DFT results

Within r2SCAN meta-GGA, K4BN2Cl [Pm] (spin-unpolarized) is found to have an E_f of -0.95 eV atom⁻¹.